According to r²SCAN, H_i at the 90° In-core Shockley partial in indium phosphide (InP) [F-43m, cubic] (Burgers vector 1/6⟨112⟩, line along ⟨110⟩, glide plane (111), core structure: glide set, with the double-period reconstruction, one defect per 16.7 Å of line) has a nearest-neighbor distance of H at the dislocation core, charge state +1 of 1.81 Å, a Loewdin partial charge of the hydrogen atom at the dislocation core, for overall defect charge +1 of -0.16 e, a core-centre distance of the minimum-energy site, charge +1 of 2.2 Å and an excess Voronoi volume of its most stable site in the clean dislocation core, for charge state +1 of 1.1 %.